DFT results

Q: What does learned potential, on a structure that it relaxed and DFT didn't give for the (131) surface of Na2HfTe3 (space group C2/m) (slab: large)?
A: The adsorption energy of CO predicted by a machine-learned interatomic potential on its own optimized structure, with no DFT optimization is -0.65 eV.

Task: estimate the learned potential, on a structure that it relaxed and DFT didn't result for the (110) facet of Ru2ZrAl (space group Fm-3m).
Answer: adsorption energy of CO predicted by a machine-learned interatomic potential on its own optimized structure, with no DFT optimization -2.00 eV

Q: What does learned potential, on a structure that it relaxed and DFT didn't give for the (100) facet of BaIrGe3 (space group I4mm)?
A: The adsorption energy of CO predicted by a machine-learned interatomic potential on its own optimized structure, with no DFT optimization is -1.78 eV.

Task: estimate the learned potential, on a structure that it relaxed and DFT didn't result for the (0001) facet of Hf2Nb2C3As2 (space group R-3m).
Answer: adsorption energy of CO predicted by a machine-learned interatomic potential on its own optimized structure, with no DFT optimization -0.10 eV

Q: What does learned potential, on a structure that it relaxed and DFT didn't give for the (11-2) facet of PtGe5As2 (space group P-1) (slab: large)?
A: The adsorption energy of CO predicted by a machine-learned interatomic potential on its own optimized structure, with no DFT optimization is -0.66 eV.

Task: estimate the learned potential, on a structure that it relaxed and DFT didn't result for the (11-20) facet of Ti2TcNi2Ga (space group P-3m1).
Answer: adsorption energy of CO predicted by a machine-learned interatomic potential on its own optimized structure, with no DFT optimization -1.67 eV

Task: estimate the learned potential, on a structure that it relaxed and DFT didn't result for the (100) facet of FeSi-type RhSn.
Answer: adsorption energy of CO predicted by a machine-learned interatomic potential on its own optimized structure, with no DFT optimization -1.45 eV

Q: What does learned potential, on a structure that it relaxed and DFT didn't give for the (10-10) facet of Pt2Sn3 (space group P6_3/mmc)?
A: The adsorption energy of CO predicted by a machine-learned interatomic potential on its own optimized structure, with no DFT optimization is -0.50 eV.

Task: estimate the learned potential, on a structure that it relaxed and DFT didn't result for the (111) facet of ZrRuIr2 (space group P4/mmm).
Answer: adsorption energy of CO predicted by a machine-learned interatomic potential on its own optimized structure, with no DFT optimization -1.97 eV

Q: What does learned potential, on a structure that it relaxed and DFT didn't give for the (10-2) facet of AgBiMnTeO6 (space group P2_1) (slab: large)?
A: The adsorption energy of CO predicted by a machine-learned interatomic potential on its own optimized structure, with no DFT optimization is -0.36 eV.

Task: estimate the learned potential, on a structure that it relaxed and DFT didn't result for the (010) facet of CuNiVO4 (space group Cmcm) (slab: large).
Answer: adsorption energy of CO predicted by a machine-learned interatomic potential on its own optimized structure, with no DFT optimization -0.77 eV

Task: estimate the learned potential, on a structure that it relaxed and DFT didn't result for the (100) facet of cubic platinum dibismuthide.
Answer: adsorption energy of CO predicted by a machine-learned interatomic potential on its own optimized structure, with no DFT optimization -0.57 eV

Q: What does learned potential, on a structure that it relaxed and DFT didn't give for the (001) surface of Ir4Zn2Al3 (space group I4/mmm)?
A: The adsorption energy of CO predicted by a machine-learned interatomic potential on its own optimized structure, with no DFT optimization is -0.22 eV.

Q: What does learned potential, on a structure that it relaxed and DFT didn't give for the (0001) facet of Pt3Au (space group R-3m)?
A: The adsorption energy of CO predicted by a machine-learned interatomic potential on its own optimized structure, with no DFT optimization is -0.24 eV.

Task: estimate the learned potential, on a structure that it relaxed and DFT didn't result for the (101) facet of NbPt2 (space group Immm).
Answer: adsorption energy of CO predicted by a machine-learned interatomic potential on its own optimized structure, with no DFT optimization -1.32 eV

Task: estimate the learned potential, on a structure that it relaxed and DFT didn't result for the (010) facet of ScHf2PtGeSi (space group Cmcm) (slab: large).
Answer: adsorption energy of CO predicted by a machine-learned interatomic potential on its own optimized structure, with no DFT optimization -1.37 eV

Q: What does learned potential, on a structure that it relaxed and DFT didn't give for the (111) facet of LiRhAl2 (space group Fm-3m)?
A: The adsorption energy of CO predicted by a machine-learned interatomic potential on its own optimized structure, with no DFT optimization is -0.83 eV.

Task: estimate the learned potential, on a structure that it relaxed and DFT didn't result for the (100) surface of B2 IrAl (space group Pm-3m).
Answer: adsorption energy of CO predicted by a machine-learned interatomic potential on its own optimized structure, with no DFT optimization -1.03 eV

Task: estimate the learned potential, on a structure that it relaxed and DFT didn't result for the (001) facet of ZrIrZn (space group Cmcm).
Answer: adsorption energy of CO predicted by a machine-learned interatomic potential on its own optimized structure, with no DFT optimization -1.64 eV

Q: What does learned potential, on a structure that it relaxed and DFT didn't give for the (110) surface of CsCl-type RhIn (space group Pm-3m)?
A: The adsorption energy of CO predicted by a machine-learned interatomic potential on its own optimized structure, with no DFT optimization is -1.57 eV.

Q: What does learned potential, on a structure that it relaxed and DFT didn't give for the (112) surface of Rh2NbSn (space group I4/mmm)?
A: The adsorption energy of CO predicted by a machine-learned interatomic potential on its own optimized structure, with no DFT optimization is -1.42 eV.

Q: What does learned potential, on a structure that it relaxed and DFT didn't give for the (0001) facet of Pt2SnGe2 (space group P6_3/mmc)?
A: The adsorption energy of CO predicted by a machine-learned interatomic potential on its own optimized structure, with no DFT optimization is -0.13 eV.